First-principles data

Crystal & Symmetry & Functional & Formation energy from the elements [eV atom⁻¹] \\
\hline
InGa3BSb5 & R3m & PET-OMat-S (machine-learned potential) & 0.10 \\
Zn$_2$CdMgO$_4$ & P$\bar{4}$2m & SevenNet-0 (machine-learned potential) & -1.63 \\
BeAg2SnTe2Se2 & C2 & r2SCAN & -0.34 \\
AuNaLi$_2$O & P4/mmm & PBEsol+D3 & -1.03 \\